beta-gallium(II) sulfide, B_Ga center, 1/16 substitution by DD-r²SCANH -> theoretical largest gap near EF 2.412 eV, theoretical occupied-unoccupied gap 2.412 eV [experimental value: undoped GaS (P63/mmc): band gap 2.5 eV]
delafossite LaCuO2 (R-3m) by DD-RSH-CAM -> theoretical largest gap near EF 4.710 eV, theoretical occupied-unoccupied gap 4.710 eV
NaAgV2O4F4 (P2/c) by DFT-PBEsol -> theoretical largest gap near EF 1.673 eV, theoretical occupied-unoccupied gap 1.673 eV
thallium copper hafnium selenide (TlCuHfSe3) (Cmcm) by HLE16 -> theoretical largest gap near EF 0.848 eV, theoretical occupied-unoccupied gap 0.848 eV
Al1 C2 Cs1 O6 (R-3), Ar_i⁰ center, 40-site supercell by DFT-r2SCAN -> theoretical largest gap near EF 5.215 eV, theoretical occupied-unoccupied gap 5.215 eV
potassium copper tantalum selenide (KCu2TaSe4) (Pm), Cu_Ta⁰ center, 32-site supercell by DFT-HSE06 -> theoretical largest gap near EF 1.884 eV, theoretical occupied-unoccupied gap 0.460 eV
Li3RuO4 (P2/c) by GW (G₀W₀@r²SCAN) -> theoretical largest gap near EF 2.565 eV, theoretical occupied-unoccupied gap 2.565 eV
ordered Hg0.5Zn0.5Se (P-4m2), V_Se⁰ center, 32-site supercell by DFT-r2SCAN -> theoretical largest gap near EF 1.152 eV, theoretical occupied-unoccupied gap 1.152 eV
Rb2AsP2 (Fmmm), neutral Rb vacancy (8-fold site), 50-atom cell by DFT-PBEsol -> theoretical largest gap near EF 0.612 eV, theoretical occupied-unoccupied gap 0.000 eV
Ac1 H1 Li1 Sb1 (P3m1) by DFT-r2SCAN -> theoretical largest gap near EF 1.765 eV, theoretical occupied-unoccupied gap 1.765 eV
thallium copper bismuth chloride (TlCuBiCl6) (C2), O_i⁰ center, 27-site supercell by DFT-HSE06 (remark: doubtful) -> theoretical largest gap near EF 2.210 eV
chalcopyrite magnesium germanium phosphide, Be_Ge center, 1/8 substitution by DFT-HSE06 -> theoretical largest gap near EF 2.038 eV, theoretical occupied-unoccupied gap 0.000 eV [experimental value: undoped MgGeP2 (sphalerite, F-43m): band gap 2.0 eV]
Mg2TiO4 (P4122), W substituting for Ti, 1 in 4 by DFT-r2SCAN -> theoretical largest gap near EF 3.035 eV, theoretical occupied-unoccupied gap 0.494 eV
calcium yttrium oxide (CaY2O4) (Cmcm), vanadium dopant on an yttrium site, 1/8 substitution by DFT-HSE06 -> theoretical largest gap near EF 3.174 eV, theoretical occupied-unoccupied gap 3.174 eV, total spin moment per cell 2 μB, maximum local spin moment 1.628 μB
Ba2 O1 Sb2 Sr2 (I4/mmm) by DFT-PBEsol -> theoretical largest gap near EF 0.418 eV, theoretical occupied-unoccupied gap 0.418 eV
Pb2CdSn2S5 (C2/m) by DFT-HSE06 -> theoretical largest gap near EF 0.657 eV, theoretical occupied-unoccupied gap 0.657 eV
P2S5 (diphosphorus pentasulfide) (C2/c), Si_P center, 1/8 substitution by DFT (LDA) -> theoretical largest gap near EF 0.620 eV, theoretical occupied-unoccupied gap 0.102 eV
Al2PSb (Cm), Sn substituting for Al (site 6 of 6), 1 in 18 by r²SCAN-L -> theoretical largest gap near EF 0.995 eV, theoretical occupied-unoccupied gap 0.000 eV
gallium aluminum sulfide (GaAlS3), Ga_Al⁰ center in a sheet, 20-site supercell by HSE12s -> theoretical largest gap near EF 3.430 eV, theoretical occupied-unoccupied gap 3.430 eV
ordered Sn0.3125Ge0.6875 (Pm) by CAM-B3LYP (remark: doubtful: the cell isn't fully relaxed) -> theoretical largest gap near EF 0.832 eV, theoretical occupied-unoccupied gap 0.832 eV
ordered GaP0.375As0.625 (R3m), V_P⁰ center (site 2 of 3), 48-site supercell by DFT-HSE06 -> theoretical largest gap near EF 0.339 eV, theoretical occupied-unoccupied gap 0.000 eV
Sr2PbO4-type cadmium orthostannate by MS0 -> theoretical largest gap near EF 0.926 eV, theoretical occupied-unoccupied gap 0.926 eV
KCdCl3 (potassium cadmium trichloride) (Imma), O_Cl center (4-fold site), 1/18 substitution by DFT-HSE06 -> theoretical largest gap near EF 3.015 eV, theoretical occupied-unoccupied gap 3.015 eV, total spin moment per cell 1 μB, maximum local spin moment 0.913 μB
sodium magnesium carbide (NaMg7C12) (P-1), far configuration by DFT-r2SCAN (remark: doubtful: the cells may be in different spin or electronic states, so their differences needn't come from the stated change) -> theoretical largest gap near EF 1.806 eV